Calculated properties

## free-standing (110) slab of monoclinic (P21/c) ZrO2 with 8 cation layers, with 3 HCl taken up on each face per 39 Å² cell
one-shot HSE06 on r2SCAN+rVV10 orbitals and geometries results
remark: this method missed its lab check; sensitive to the arrangement of H; the k-mesh can miss a band edge
ionisation energy (from the bulk band edge, mean of both faces): 9.57 eV

## freestanding (110)-oriented cubic Fm-3m HfO2 thin film with a thickness of 3 cation layers, bare, held to its symmetry
r2SCAN+rVV10 results
remark: not checked against measurements; keeps its phase only while its symmetry is held; the k-mesh can miss a band edge
ionisation energy (mean of both faces): 4.38 eV
electron affinity (mean of both faces): 1.73 eV
calculated band gap (counting any surface states): 2.65 eV

## free-standing (111) slab of monoclinic (P21/c) Hf0.5Zr0.5O2 with 5 cation layers, Hf and Zr in alternate planes, with 1 HF taken up on each face per 49 Å² cell
r2SCAN+rVV10 results
remark: not checked against measurements; sensitive to the arrangement of H; the k-mesh can miss a band edge
ionisation energy (mean of both faces): 7.62 eV
electron affinity (mean of both faces): 3.25 eV
calculated band gap (counting any surface states): 4.37 eV